{"formula": "a-SiO2 with a surface OH coverage of 4.1 per nm²", "case": "1,3-diisopropylimidazol-2-ylidene adsorbed, simulation cell cross-section 1.45 nm²", "xc": "optB88-vdW//r2SCAN+rVV10", "remark": "not checked against measurements; one patch of a glass that a learned potential made; the slab has a lower form", "adsorption energy for molecular (undissociated) adsorption, negative if favorable [eV]": -1.89}